Simulation summary

DFT (r2SCAN) predicts that Ba2AgGa3Al4 (P-4m2) has an occupation n_4p per Ga atom of 2.6, a Ga 4p-band center vs. EF (occupied states) of -2.72 eV, an occupation n_3p per Al atom of 2.2 and an Al 3p-band center vs. EF (occupied states) of -2.98 eV.